First-principles data

Crystal  Space group  Case  Functional  Remark  Result
ScInN2  R-3m  -  PBE  -  minimum optical phonon frequency ω_min at the Γ point (imaginary modes negative) 98.93 1/cm; relative permittivity εr (electronic contribution, averaged over directions) 9.971; n_avg (long-wavelength limit, mean over directions) 3.158
FeCoNi6  P4/mmm, tetragonal  -  MEAM (force field)  -  elastic tensor component C44 115.8 GPa; Poisson's ratio from the Hill-averaged bulk and shear moduli 0.292; polycrystalline longitudinal elastic wave velocity vl 5.981 km/s; speed of sound (shear waves, polycrystal) 3.240 km/s; elastic-constant Debye temperature TD 482.3 K
Sr2CaGa3Si3H3  R3, rhombohedral  -  PBEsol  -  ρ_calc 4.037 g/cm³; unit cell dimension a 7.130 Å; c-axis length 14.34 Å; average Si-site bond length (3 nearest neighbors) 2.434 Å
ordered GaAs0.25Sb0.5P0.25  Pm, monoclinic  in the In4AsSb2P lattice  PBE  doubtful  electronic density of states near the Fermi level (within about 0.2 eV) 0.099 states/eV per atom